Within r²SCAN, Si: the Si(001) surface with 1 Br, 1 Cl, 1 Si and 1 H added, structure 3d7312 is found to have an energy from the start of -0.52 eV. Within r2SCAN+rVV10, the (11-20) surface of LiAlS2 [P3m1] is found to have an ionization potential of 5.6 eV. Within r²SCAN, NiNa2H6 [Fm-3m, cubic] is found to have a net moment of 0.0 μB per atom. Within VASP (PBEsol with hybrid band edges), GaAs, doped with 10^16.8 cm⁻³ Zn, grown at 795 °C with anion share 0.6 is found to have a log10 of the holes per cm³ of 16.78, a log10 of the solubility per cm³ of 20.06 and a supersaturation of -1.36 eV. Na8O10P2 [C2, monoclinic] was studied in PBEsol, where its net moment equals 0.0 μB per atom. Within our DFT code (r2SCAN), GaSb, doped with 10^16.2 cm⁻³ Mg, grown at 700 °C with anion share 0.6 is found to have a log10 of the holes per cm³ of 18.42, an acceptor level of 0.0102 eV, a log10 of the compensating charge per cm³ of 13 and a supersaturation of -0.926 eV. C15 Laves phase BaPd2 [Fd-3m] was studied in r2SCAN+rVV10, where its net moment equals 0.0 μB per atom. Within r2SCAN+rVV10, cubic BiLi3 is found to have a net moment of 0.0 μB per atom. GaAs doped to 10^17.8 cm⁻³ with beryllium and grown at 850 °C with the anion chemical potential a fraction 1 of the way from the anion-poor to the anion-rich limit was studied in our DFT code (r2SCAN), where its log10 of the holes per cm³ equals 17.73, its acceptor level equals 0.0202 eV, its log10 of the solubility per cm³ equals 20.11 and its supersaturation equals -0.966 eV. NiLaGe [P4/nmm, tetragonal] was studied in a learned potential, on a structure that the potential relaxed and DFT didn't, where its volume by a learned potential, on a structure that it relaxed and DFT didn't equals 20.54 Å³ per atom, its formation energy by a learned potential, on a structure that it relaxed and DFT didn't equals -0.725 eV per atom and its energy above rivals by a learned potential, on a structure that it relaxed and DFT didn't equals 32 meV per atom. Within PBEsol, Th3Ir3PbSn2 [Amm2] is found to have an energy of formation of -0.8 eV per atom. Within r²SCAN, Zr3O2N2F2 [P-3m1] is found to have a volume of 12 Å³ per atom.